Calculated properties

With r2SCAN+rVV10, we obtain for the reaction Te (adatom) + Sb (top layer) → Te (top layer) + Sb (adatom) (an adatom's exchange into the top layer) on clean GaSb(110) (1.58 nm² cell) (remark: not checked against measurements) an energy change of the reaction of -0.27 eV. With r²SCAN, we obtain for interstitial H near the Si(001)/Si₃N₄ interface (1.5 Å from interface 2 in a-Si₃N₄, bonded to 1 N for q = +1 and to 1 Si for q = -1) (remark: one site in one model; one charge is only metastable; the H stays a proton, with its electrons on the stack's own atoms; the same calculation in HSE06 missed its lab check) a +1/0 CTL with respect to the VBM of Si of 1.64 eV. With HSE06 + transition-state theory with r2SCAN prefactors, we obtain for interstitial H in amorphous In-Sc oxide (In:Sc = 5:1) (mean over sites) (remark: a learned potential made the glass; not checked against measurements; in r2SCAN it would probably ionise first at some sites) a log10 hopping rate [s⁻¹], easiest (lowest-Ea) H hop among metals, charge -1, 100 °C of 2.5, a log10 hopping rate [s⁻¹], easiest (lowest-Ea) H hop among metals, charge -1, 250 °C of 5.5 and a log10 hopping rate [s⁻¹], easiest (lowest-Ea) H hop among metals, charge -1, 400 °C of 7.2. Calculations on a Cl atom (bonded to Hf; Cl-Hf 2.36 Å) of intact adsorbed HfCl4 on clean β-Ga₂O₃(010) surface (coverage = 0.73/nm2) with PBEsol ΔSCF on r2SCAN+rVV10 geometries (remark: its lab check passed, but had no case like this; the surface is metastable, as it has a lower form; at best metastable, as a reacted form is lower; a bond of the surface opens) yield a Cl 2p3/2 binding energy (referenced to the vacuum level of the adsorbate-free surface, calibrated to one measured line) of 204.13 eV.